Simulation summary

Sn on Ga's site next to a vacancy of O in InGaZnO4 (space group P2/m) (Ga and Zn ordered in rows, charge +1, on the O site with 2 Ga at 1.88 to 2.15 Å and 2 Zn at 1.97 Å, atom: O with 1 Ga at 1.86 Å, 2 Zn at 2.01 to 2.02 Å and 1 Sn at 2.25 Å, 2.3 Å from the defect) was studied in r²SCAN ΔSCF (remark: such values missed their lab check), where its core-level O 1s binding-energy shift (relative to the same site in the perfect crystal) equals 0.58 eV, its core-level O 1s binding-energy shift (relative to the mean over O's sites in the perfect crystal) equals 0.65 eV, its initial-state part of the O 1s shift (relative to the same site in the perfect crystal) equals 0.75 eV and its final-state (screening) part of the O 1s shift (relative to the same site in the perfect crystal) equals -0.17 eV.